RPBE//r2SCAN+rVV10 predicts that the reaction H(surface) + 1/2 Br2(g) → Br(surface) + 1/2 H2(g) on Si(111):H (one H per top Si atom) after 0.9 nm⁻² of the H is displaced by Br (lateral cell area of 1.15 nm²) (remark: r2SCAN+rVV10 missed its lab check on metals) has a coverage-averaged reaction energy, 0 → this coverage of -1.17 eV.